Q: What does a mean-field microkinetic model on optB88-vdW//rev-vdW-DF2 (worse than guessing on published processes) give for thermal ALD of CoSi2 on Co/Si-terminated CoSi2(110) from Co(CH2CHCH2)(CO)3, then SiH4, then H2 (doses: 10 Pa for 2 s then 100 Pa for 10 s then 100 Pa for 10 s, with 5 s purges) (remark: this model missed its lab check; the model has no sink for the precursor's carbon, so any that stays limits growth; no growth of CoSi2, with solid SiC favoured; that may be false, as this functional puts deposition too far uphill)?
A: The net Co growth per cycle at 200 °C is 0.00 atoms/nm², the net Si growth per cycle at 200 °C is 0.00 atoms/nm², the net Co growth per cycle at 300 °C is 0.0051 atoms/nm² and the net Si growth per cycle at 300 °C is 0.010 atoms/nm².

Q: What does a mean-field microkinetic model on r²SCAN+rVV10//rev-vdW-DF2 (worse than guessing on published processes) give for thermal ALD of cobalt on Co(0001) with Co(CO)3(NO) as the precursor, followed by O2 and then NH3 (doses: 10 Pa for 2 s then 100 Pa for 10 s then 100 Pa for 10 s, with 5 s purges) (remark: this model missed its lab check; the model has no sink for the precursor's carbon, so any that stays limits growth; unlimited, CVD-like growth from an endless supply of gas, with solid CoN (which is unstable to its elements at 300 °C, and so stands for an impure film) favoured)?
A: The net Co growth per cycle at 200 °C is 390 atoms/nm², the net Co growth per cycle at 300 °C is 51000 atoms/nm² and the net Co growth per cycle at 400 °C is 150000 atoms/nm².